Calculated properties

DFT-r2SCAN predicts that CoNi7Cu4 (space group P-3m1) has a nearest neighbours (Ni–Ni) of 2.44 Å, a nearest neighbours (Co–Ni) of 2.46 Å and a nearest neighbours (Cu–Cu) of 2.47 Å. DFT-r2SCAN predicts that Cu2Rh4Y2B (space group I4/mmm) has a nearest neighbours (Rh–B) of 2.09 Å, a nearest neighbours (Cu–B) of 2.10 Å and a nearest neighbours (Y–Rh) of 2.84 Å. r2SCAN+rVV10 gives ScHBr2 (space group R3m) a nearest neighbours (Sc–H) of 2.07 Å and a nearest neighbours (Sc–Br) of 2.77 Å. DFT-r2SCAN gives Al9Ni3Y (space group R32) a nearest neighbours (Ni–Al) of 2.31 Å and a nearest neighbours (Y–Al) of 2.98 Å. r2SCAN+rVV10 gives NaO2F2 (space group P-1) a nearest neighbours (O–O) of 1.15 Å, a nearest neighbours (O–F) of 2.07 Å and a nearest neighbours (Na–F) of 2.28 Å. DFT-r2SCAN predicts that W4V3Ti (space group Pmmm) has a nearest neighbours (V–W) of 2.61 Å and a nearest neighbours (Ti–W) of 2.68 Å. DFT-r2SCAN predicts that AlCu4 (space group P21/m) has a nearest neighbours (Cu–Cu) of 2.53 Å and a nearest neighbours (Cu–Al) of 2.55 Å. DFT-r2SCAN gives Zr4C2As (space group Cmcm) a nearest neighbours (Zr–C) of 2.28 Å and a nearest neighbours (Zr–As) of 2.66 Å. DFT-r2SCAN predicts that Na3Cr2SbS6 (space group C2/m) has a nearest neighbours (Cr–S) of 2.46 Å, a nearest neighbours (Sb–S) of 2.70 Å and a nearest neighbours (Na–S) of 2.74 Å. r2SCAN+rVV10 predicts that C6H2O2F4 (space group P21/c) has a nearest neighbours (H–O) of 0.98 Å, a nearest neighbours (C–F) of 1.34 Å and a nearest neighbours (C–O) of 1.35 Å. DFT-r2SCAN gives Zn7Ni4Mn (space group P-1) a nearest neighbours (Zn–Zn) of 2.46 Å, a nearest neighbours (Ni–Zn) of 2.48 Å and a nearest neighbours (Mn–Ni) of 2.54 Å. DFT-r2SCAN gives URh2Na2S6 (space group C2/m) a nearest neighbours (Rh–S) of 2.40 Å, a nearest neighbours (U–S) of 2.66 Å and a nearest neighbours (Na–S) of 2.80 Å. r2SCAN+U predicts that NpCuF6 (space group P-1) has a nearest neighbours (Cu–F) of 1.92 Å and a nearest neighbours (Np–F) of 2.12 Å. r2SCAN+U predicts that ScMnTlF6 (space group P312) has a nearest neighbours (Sc–F) of 2.03 Å, a nearest neighbours (Mn–F) of 2.13 Å and a nearest neighbours (Tl–F) of 2.81 Å. r2SCAN+rVV10 predicts that HgCeCsBr6 (space group P312) has a nearest neighbours (Hg–Br) of 2.83 Å, a nearest neighbours (Ce–Br) of 2.92 Å and a nearest neighbours (Cs–Br) of 3.56 Å. DFT-r2SCAN predicts that Ni3Zr3Sb4 (space group I-43d) has a nearest neighbours (Ni–Sb) of 2.53 Å and a nearest neighbours (Zr–Ni) of 2.78 Å. DFT-r2SCAN predicts that Al2FeSe3S (space group P1) has a nearest neighbours (Al–S) of 2.27 Å, a nearest neighbours (Fe–S) of 2.35 Å and a nearest neighbours (Al–Se) of 2.39 Å. r2SCAN+U+rVV10 predicts that Na2CaMnCl6 (space group R3) has a nearest neighbours (Mn–Cl) of 2.53 Å, a nearest neighbours (Ca–Cl) of 2.69 Å and a nearest neighbours (Na–Cl) of 2.70 Å. DFT-r2SCAN predicts that AlGaIr2Co2Hf2 (space group P-4m2) has a nearest neighbours (Hf–Ir) of 2.67 Å, a nearest neighbours (Ir–Al) of 2.67 Å, a nearest neighbours (Co–Ga) of 2.68 Å and a nearest neighbours (Hf–Co) of 2.68 Å. r2SCAN+rVV10 predicts that SrSc4Te6 (space group Cmcm) has a nearest neighbours (Sc–Te) of 2.86 Å and a nearest neighbours (Sr–Te) of 3.24 Å. DFT-r2SCAN gives Ni4Ga3Ge (space group R3) a nearest neighbours (Ni–Ge) of 2.34 Å and a nearest neighbours (Ni–Ga) of 2.41 Å. DFT-r2SCAN gives Rh5V3 (space group Cmmm) a nearest neighbours (V–Rh) of 2.57 Å. r2SCAN+rVV10 gives Sn2P2S6 (space group R-3) a nearest neighbours (P–S) of 2.03 Å and a nearest neighbours (Sn–S) of 2.90 Å. DFT-r2SCAN predicts that IrRhCaGe2 (space group I-4m2) has a nearest neighbours (Ir–Ge) of 2.44 Å, a nearest neighbours (Rh–Ge) of 2.44 Å and a nearest neighbours (Ca–Ge) of 3.21 Å. r2SCAN+rVV10 gives C3H10Br3HgN (space group P21/c) a nearest neighbours (N–H) of 1.03 Å, a nearest neighbours (H–C) of 1.09 Å and a nearest neighbours (Hg–Br) of 2.57 Å. DFT-r2SCAN predicts that Zr4BaN6 (space group Cmcm) has a nearest neighbours (Zr–N) of 2.05 Å and a nearest neighbours (Ba–N) of 2.65 Å. DFT-r2SCAN predicts that Mn4As6S3 (space group R3m) has a nearest neighbours (Mn–S) of 2.30 Å, a nearest neighbours (As–As) of 2.40 Å and a nearest neighbours (Mn–As) of 2.45 Å. r2SCAN+rVV10 gives Y5SrSe6 (space group C2/m) a nearest neighbours (Y–Se) of 2.85 Å and a nearest neighbours (Sr–Se) of 2.96 Å. DFT-r2SCAN predicts that Rb2NaCoH6 (space group Fm-3m) has a nearest neighbours (Co–H) of 1.58 Å, a nearest neighbours (Na–H) of 2.48 Å and a nearest neighbours (Rb–H) of 2.91 Å. DFT-r2SCAN predicts that Pt2La (space group Cmcm) has a nearest neighbours (Pt–Pt) of 2.79 Å and a nearest neighbours (La–Pt) of 2.91 Å. DFT-r2SCAN predicts that ScTi2Zn9 (space group R-3m) has a nearest neighbours (Zn–Zn) of 2.48 Å, a nearest neighbours (Ti–Zn) of 2.86 Å and a nearest neighbours (Sc–Zn) of 2.92 Å. r2SCAN+U gives PuMgLi2O4 (space group I-4m2) a nearest neighbours (Mg–O) of 2.08 Å, a nearest neighbours (Pu–O) of 2.18 Å and a nearest neighbours (Li–O) of 2.22 Å.